Within hybrid DFT (HSE06), O5PbW (Amm2, No. 38) (at the lattice parameters of GeWO5) is found to have a calculated band gap of 1.22 eV.

Al4Se3S (P3m1) (on the lattice of Ga4Se3S) was studied in PBE+D3(BJ), where its calculated band gap equals 0.95 eV.

Within HSE06@PBE, Ag2Ge2O3 (R-3m, No. 166) (external pressure of 4.5 GPa) is found to have a calculated band gap of 2.16 eV.

Within HSE06@PBE, AlNbO4 (P21/c, No. 14) (external pressure of 3 GPa) is found to have a calculated band gap of 3.59 eV.

When unstrained CdSe (P63mc) is measured, the band gap is 1.7 eV (bulk). Within hybrid DFT (HSE06), wurtzite CdSe (P63mc, No. 186) (ε_biax = -1.2% in the (0001) plane) is found to have a calculated band gap of 1.16 eV.

Within PW91, Al6CuRu5 (Cmmm, No. 65) (uniaxial [001] strain of -3.6%) is found to have a calculated band gap of 0.00 eV.

Al2LaO6Y (I-42m, No. 121) was studied in HSE06@PBE, where its calculated band gap equals 5.43 eV.

Within PBE0@PBE, a freestanding sheet of AsBrZr (uniaxially strained in-plane by +2.4%, normal to a shortest lattice vector, remaining dimensions unchanged) is found to have a calculated band gap of 3.03 eV.

HgPb2Sn2Te5 (P4mm, No. 99) (ε_biax = +2% in the (001) plane) was studied in DFT (r2SCAN), where its calculated band gap equals 0.00 eV.

Within HSE06@PBE, ordered In1.5Ga0.5O3 (R3, No. 146) (ε_biax = -3% in the (0001) plane) is found to have a calculated band gap of 3.11 eV.

Within DFT-PBEsol, O6Si2Zr (C222, No. 21) (external pressure of 6 GPa) is found to have a calculated band gap of 5.08 eV.

NbO6SnSr2 (P4/mmm, No. 123) was studied in optB88-vdW, where its calculated band gap equals 0.00 eV.